[PET-MAD-S 1.6 (machine-learned potential)] ordered Cd0.5Mg0.25Zn0.25S0.75Te0.25 (Pm, no. 6): formation energy = -0.97 eV/atom
[DFT-PBEsol] SnPbGeSiO8 (Pmmm, no. 47): formation energy = -1.59 eV/atom
[PBE0@PBE] Bi2Te3 (R-3m), sheet, 2 layers: electron affinity = 4.02 eV; vs lab value: Bi2Te3 (R-3m): electron affinity = 5.2 eV
[DFT-PBE] SnGeBiSb3Te8 (Pm, no. 6): calculated band gap Eg = 0.00 eV
[DFT-PBE] nickel thiogallate, 2D slab: ionisation energy = 4.48 eV
[DFT-PBEsol] TaSiC2 (R3m, no. 160) (remark: doubtful: it includes the strain energy of another functional's geometry): formation energy = 0.11 eV/atom
[DFT-PBEsol] TaMo3N4, (10-10) film, about 7 Å thick, with C for the outermost N: mean distance to the closest neighbouring atom = 2.102 Å, thickness excluding van der Waals radii = 6.383 Å, first-neighbor distance from a substitutional site to the film's host atoms = 2.044 Å
[DFT-PBE] Li3Au (Fm-3m), neutral Li-on-Au antisite, 32-atom cell, Au-rich (remark: doubtful: it includes the strain energy of another functional's geometry): E_form = 2.40 eV
[DFT-PBE] Ca3PbF8 (Pm-3m), S substituting for F, 1 in 16: lattice parameter a = 5.742 Å, mean distance between the dopant and its 10 nearest neighbours = 2.854 Å, relative change in mean atomic volume = 5.315 %
[MACE-MPA-0 (machine-learned potential)] Ni2CuSn (Ama2, no. 40), (100) slab, 4.3 Å slab: specific surface energy = 1.09 J m-2
[PBE+D3(BJ)] In2SbBi (P4mm, no. 99), Sn_Bi, substituted fraction x = 1/8: lattice parameter a = 4.889 Å, c-axis length = 4.730 Å, mean distance between the dopant and its 4 nearest neighbours = 3.132 Å, relative change in mean atomic volume = -1.024 %
[revPBE] ZnS (P42/mnm), neutral Zn vacancy, 32-atom cell, S-rich (remark: doubtful: it includes the strain energy of another functional's geometry): E_form = 2.24 eV
[DFT-PBE] ordered In0.5Ga0.25Al0.25Sb0.25As0.75 (Cm, no. 8): alloy formation enthalpy from the Cm parent compounds In2GaAlSb4 and In2GaAlAs4 = 31.23 meV/atom
[DFT-PBEsol] Sn3SiO8 (Cmmm), neutral H interstitial, 24-atom cell, from the pure elements (remark: doubtful: it includes the strain energy of another functional's geometry): E_form = 0.43 eV
[PET-MAD-S 1.6 (machine-learned potential)] Ga5AlPN2As3 (Pm): aggregate compressional wave velocity VP = 5.626 km/s, vt (polycrystal) = 3.210 km/s, θD from elastic constants = 404.3 K
[PBE+D3(BJ)] CuPt-ordered InGaAs2 (R3m), (11-20) surface, 8.4 Å film: calculated direct gap Eg,dir = 0.924 eV; vs lab value: bulk Ga0.5In0.5As (alloy, F-43m): band gap = 0.81 eV
[PET-OMat-S (machine-learned potential)] TaW2MoSe8 (Pmm2, no. 25), Va_W (q = 0) (site 2 of 2), 24-atom cell, μi = μi(pure element) (remark: doubtful: it includes the strain energy of another functional's geometry): E_form = 4.34 eV
[DFT-PBEsol] ferrosoferric oxide (F-43m, no. 216), Al_Fe (site 1 of 3), substituted fraction x = 1/12: lattice parameter a = 8.308 Å, mean distance between the dopant and its 6 nearest neighbours = 1.923 Å, relative change in mean atomic volume = -0.459 %
[PBE+D3] ordered Mg0.5Zn0.5Cl2 (P2/m, no. 10): hole effective mass (harmonic mean over directions) = 1.399 m_e
[rev-vdW-DF2] ordered W0.5Mo0.5Se0.25Te1.75 (P3m1, no. 156), Va_Mo (q = 0) (site 2 of 2), calculated in a cell of 36 atoms (remark: doubtful): net spin magnetic moment per cell = 0.498 μB, maximum local spin moment = 0.046 μB
[PBE0@PBE] ordered Ga0.5Al0.5As (Pmc2_1, no. 26), (010) slab, 13.8 Å slab: ionisation energy = 5.82 eV
[DFT-HSE06] ordered In0.5Al0.5As (P1, no. 1), Ti_In (site 2 of 3), substituted fraction x = 1/6: net spin magnetic moment per cell = 1 μB, maximum local spin moment = 0.878 μB
[DFT (LDA)] VPBr (P6_3mc, no. 186), 2D slab, number of layers: 3 (remark: doubtful): workfunction = 4.15 eV
[DFT-r2SCAN] Tl3AsSe3 (R3m): lattice parameter a = 10.06 Å, c-axis length = 7.215 Å; vs lab value: a = 9.8, c = 7.08 Å
[DFT-PBEsol] InGa2Al3P6 (Cm, no. 8): hole effective mass (harmonic mean over directions) = 0.276 m_e, shear modulus (VRH average) = 45.11 GPa, Hill Young's modulus EH = 114.5 GPa, ω_max(Γ) of the simulation cell = 431.1 1/cm, alloy formation enthalpy from the R3m parent compounds GaAlP2 and InAlP2 = -2.383 meV/atom, νH = 0.269
[DFT-r2SCAN] ordered CaW0.5Mo0.5O4 (C2, no. 5), Y_Ca (site 1 of 2), substituted fraction x = 1/4: net spin magnetic moment per cell = 1 μB, maximum local spin moment = 0.368 μB
[DFT (LDA)] Ga4AlP2As3 (R3m), (11-20) surface, 3.9 Å film: specific surface energy = 0.72 J m-2
[MACE-MPA-0 (machine-learned potential)] ordered LiTa0.5Nb0.5O3 (Amm2, no. 38): shear modulus (VRH average) = 16.62 GPa, Hill Young's modulus EH = 45.87 GPa, νH = 0.380, aggregate compressional wave velocity VP = 4.446 km/s, vt (polycrystal) = 1.958 km/s, θD from elastic constants = 268.6 K
[RPBE] Mg2ZnCuO4 (Pm, no. 6) (remark: doubtful: it includes the strain energy of another functional's geometry): formation energy = -1.56 eV/atom
[DFT-PBEsol] ordered In0.4Ga0.6As0.8Sb0.2 (R3m, no. 160), (11-20) slab, 6.3 Å slab: ionisation energy = 4.91 eV
[PET-OMat-S+D3(BJ) (machine-learned potential)] Hf3S4Se2 (P-3m1, no. 164), Cu_i (q = 0), 36-atom cell, μi = μi(pure element): E_form = 0.33 eV
[DFT-PBE] ordered Mg0.5Zn0.5O (P3m1, no. 156), (11-20) slab, 8.2 Å slab (remark: doubtful: it includes the strain energy of another functional's geometry): specific surface energy = 1.34 J m-2